Formula; Space group; Theory; Formation energy per atom [eV atom⁻¹]
W2Si2AsP5; P3m1, trigonal; rev-vdW-DF2; -0.25
Ta2CP; P63/mmc, hexagonal; r2SCAN; -0.83
Nb2CN; I41/amd, tetragonal; r2SCAN; -0.90
V3W; Pm-3n, cubic; r2SCAN; 0.06